{"compound": "Cs4Co3F10", "space_group": "P-1", "method": "r²SCAN+U shifted to the HSE06 gap", "static refractive index n(0)": 1.53, "optical dielectric constant": 2.35, "index of refraction at 589 nm": 1.54, "static electronic birefringence": 0.004, "optical birefringence at 589 nm": 0.004, "νd": 75}
{"compound": "MnNiAs4", "space_group": "P2/m", "method": "DFT (r2SCAN)", "average volume of manganese atoms by Bader partitioning [Å3]": 11.2, "average volume of nickel atoms by Bader partitioning [Å3]": 11.6, "average volume of arsenic atoms by Bader partitioning [Å3]": 20.1}
{"compound": "SrPd2As2", "space_group": "P4/mmm", "method": "DFT (r2SCAN)", "average volume of strontium atoms by Bader partitioning [Å3]": 18.5, "average volume of palladium atoms by Bader partitioning [Å3]": 19.8, "average volume of arsenic atoms by Bader partitioning [Å3]": 21.5}
{"compound": "Ti2MoRu", "space_group": "P4/mmm", "method": "DFT (r2SCAN)", "shear modulus [GPa]": 78.2, "Young's modulus of elasticity [GPa]": 208, "Poisson ratio (ν)": 0.33, "crystallographic density Dx [g cm⁻³]": 8.08, "modulus of hydrostatic compression [GPa]": 204, "universal anisotropy": 0.17}